Computed values

Task: estimate the hybrid DFT (HSE06) result for MgCd3Te4 in I-42m (-0.75% biaxial strain in the (110) plane).
Answer: strain normal to the (110) plane 0.681 %

Q: What does DFT (r2SCAN) give for Ba2Pt4GeSb3 in P-4m2 (+1.6% (110) biaxial strain)?
A: The strain normal to the (110) plane is -1.797 %.

Task: estimate the hybrid DFT (HSE06) result for tetragonal tungsten bronze K3Li2Nb5O15 in P4/mbm (+3% (110) biaxial strain).
Answer: strain normal to the (110) plane -1.512 %

Q: What does DFT (r2SCAN) give for Zr4N2O5 in I4cm (-1% (110) biaxial strain)?
A: The strain normal to the (110) plane is 0.848 %.

Task: estimate the DFT (r2SCAN) result for YMn2Co2 intermetallic in I4/mmm (-0.5% (110) biaxial strain) (remark: doubtful).
Answer: strain normal to the (110) plane 0.375 %

Task: estimate the DFT (r2SCAN) result for barium platinum phosphide (BaPt2P) in I4_1/amd (+1.5% (110) biaxial strain).
Answer: strain normal to the (110) plane -2.200 %

Q: What does DFT (r2SCAN) give for V5Al4 intermetallic in I4/mmm (+1% (110) biaxial strain)?
A: The strain normal to the (110) plane is -0.818 %.

Task: estimate the DFT (r2SCAN) result for barium strontium titanium oxide (Ba3Sr5Ti8O24) in P4/mmm (+1.5% (110) biaxial strain).
Answer: strain normal to the (110) plane -0.780 %

Q: What does DFT (r2SCAN) give for HfZr2Ag intermetallic in P4/mmm (-2% (110) biaxial strain)?
A: The strain normal to the (110) plane is 2.214 %.

Task: estimate the DFT (r2SCAN) result for epsilon-dititanium nitride (+2.4% (110) biaxial strain).
Answer: strain normal to the (110) plane -1.199 %

Task: estimate the DFT (r2SCAN) result for molybdenum nickel arsenide (MoNi9As2) in P4/mmm (+2.4% (110) biaxial strain).
Answer: strain normal to the (110) plane -1.956 %

Task: estimate the DFT (r2SCAN) result for Mg2RuCu in P4/mmm (+1% biaxial strain in the (110) plane).
Answer: strain normal to the (110) plane -0.811 %

Task: estimate the DFT (r2SCAN) result for Pt4CuZn3 intermetallic in I4/mmm (+3% (110) biaxial strain).
Answer: strain normal to the (110) plane -2.276 %

Task: estimate the DFT (r2SCAN) result for Ti4NiAg intermetallic in P4/mmm (+1% (110) biaxial strain).
Answer: strain normal to the (110) plane -1.178 %

Q: What does DFT (r2SCAN) give for manganese gold nitride (Mn3AuN) in P-4m2 (-1.5% (110) biaxial strain)?
A: The strain normal to the (110) plane is 1.216 %.

Task: estimate the DFT-PBEsol result for Ba3Tb2O5Cl2 in I4/mmm (-1.2% (110) biaxial strain).
Answer: strain normal to the (110) plane 0.734 %